Simulation summary

crystal, symmetry, functional, calculated minimum direct band gap [eV]
moctezumite (PbUTe2O8), -, r2SCAN+rVV10, 2.17
Li2WTcO6, R3, r2SCAN, 1.32